Simulation summary

With PBEsol, we obtain for ε-FeSi (P213) an atomic volume of 10.7 Å³ per atom.

With PBEsol, we obtain for La₂NiZnSb₄ (P4̄m2) (P = 8 GPa) a DOS within ~0.2 eV of EF of 0.304 states/eV per atom.